First-principles data

When a (010)-oriented intermetallic YPtAg surface (Cmcm) (t$_{film}$ = 9.5 Å) is calculated with DFT (PBEsol), the surface formation energy is 1.58 J/m². We ran SevenNet-l3i5 (machine-learned potential) on the cobalt hafnium zirconium silicide Co$_{6}$HfZr$_{2}$Si$_{6}$ (I4/mmm) and found that its ΔE$_{f}$ is -0.81 eV per atom.